## Ga5InN5Sb (space group #156), As_N defect (site 3 of 5), 1-in-15 replacement
r²SCAN+SOC results
substitution energy: 1.32 eV

## γ-indium monoselenide, Ta_Se defect (site 2 of 2), 1-in-14 replacement
rVV10 results
remark: doubtful: the moment doesn't fit the electron count, so bands are partly filled on this k-mesh
net spin moment of the cell: 0.750 μB
largest spin moment on one atom: 0.256 μB

## CsAuZnSe2 (space group C2/m), neutral Cs vacancy, 30-atom cell
LDA results
remark: doubtful
net spin moment of the cell: 0.001 μB
largest spin moment on one atom: 0.000 μB

## Be2Si2P3As (space group #5)
HSE06 results
lattice constant a: 11.50 Å
lattice constant b: 5.156 Å
lattice constant c: 5.162 Å

## platinum ditelluride (space group #164), Sb_Te defect, 1-in-18 replacement
HSE06 results
density of states within about 0.4 eV of the Fermi level: 0.263 states/eV per atom

## MgH2OCl2 (space group Pnma)
N12-SX results
calculated band gap: 7.06 eV

## GaPt3Sr4 (space group #25), Ga_Pt[0] defect (next to 2 Ga), 32-atom cell, μi = μi(pure element)
r²SCAN results
formation energy: 1.23 eV

## PrSn3, (111) film, about 8 Å thick, with Pb for the outermost Sn
GGA-PBEsol results
remark: doubtful
density of states within about 0.2 eV of the Fermi level: 1.708 states/eV per atom

## AuCsSe2S (space group #15), Vac_Se[0] defect, supercell of 30 atoms
HSE06 results
mean outward shift of the defect site's first shell of neighbours: -0.919 Å
largest shift of a host atom: 1.608 Å

## nickel tantalate (space group #136), (001)-oriented surface, film 18.0 angstroms in thickness
HSEsol results
electron affinity: 4.45 eV

## A15 Cr3Rh (space group Pm-3n), Cu substituting for Rh, 1 in 8
GGA-PBEsol results
substitution energy: 0.54 eV

## ZrHf2CN2 (space group #12), H_N defect, 1-in-10 replacement
r²SCAN+rVV10 results
substitution energy: 3.53 eV

## Ga4AgSr2Ge3 (space group #21), Al_Ge defect (4-fold site), 1-in-9 replacement
r²SCAN results
lattice constant a: 6.417 Å
lattice constant b: 6.482 Å
lattice constant c: 10.41 Å
mean distance from the doped site to its 4 nearest neighbours: 2.621 Å
change in volume per atom: -0.428 %

## Pt4Co3Fe (space group #139), Cu_Co defect (next to 4 Co and 8 Pt), 1-in-12 replacement
GGA-PBEsol results
density of states within about 0.4 eV of the Fermi level: 1.042 states/eV per atom
spin polarisation near the Fermi level: -48.18 %
net spin moment of the cell: 38.38 μB
largest spin moment on one atom: 3.012 μB

## Nb2Pt3S8Se2 (space group P-3m1), Bi substituting for Se, 1 in 6
HSE06+D3(BJ) results
density of states within about 0.4 eV of the Fermi level: 0.282 states/eV per atom

## ordered Hf0.5Zr0.5B2 (space group #191), Na_Zr defect, 1-in-4 replacement
GGA-PBEsol results
density of states within about 0.4 eV of the Fermi level: 0.147 states/eV per atom